Within r²SCAN, from the Fermi surface, Ba2BiCdO6 in I4/m, tetragonal is found to have a mean intraband plasma frequency of 2.52 eV.
Within r²SCAN+rVV10, from the Fermi surface, SnSb2 in Cmmm, orthorhombic is found to have a mean intraband plasma frequency of 9.92 eV.
ZnGaAl2 in R-3m, rhombohedral was studied in r²SCAN+rVV10, from the Fermi surface, where its mean intraband plasma frequency equals 9.37 eV.
NaPd3H in Amm2, orthorhombic was studied in r²SCAN, from the Fermi surface, where its mean intraband plasma frequency equals 4.55 eV.
Pd7AuGe in Imm2 was studied in r²SCAN, from the Fermi surface, where its mean intraband plasma frequency equals 4.85 eV.
Hf11Zr4C8 in P3m1, trigonal was studied in r²SCAN, from the Fermi surface, where its mean intraband plasma frequency equals 2.48 eV.
Er15Ga2Si14 in Pmma was studied in r²SCAN+rVV10, from the Fermi surface, where its mean intraband plasma frequency equals 3.39 eV.
Within r²SCAN, from the Fermi surface, Sn4Sb in P-3m1, trigonal is found to have a mean intraband plasma frequency of 0.98 eV.
Sb5Te4 in P-3m1, trigonal was studied in r²SCAN, from the Fermi surface, where its mean intraband plasma frequency equals 4.01 eV.
CdI2-type GeTe2 was studied in r²SCAN+D4, from the Fermi surface, where its mean intraband plasma frequency equals 4.55 eV.
Within r²SCAN+rVV10, from the Fermi surface, Tl2PbBi2 in I4mm is found to have a mean intraband plasma frequency of 6.58 eV.
Nb5Ni4P4 in I4/m, tetragonal was studied in r²SCAN+rVV10, from the Fermi surface, where its mean intraband plasma frequency equals 2.42 eV.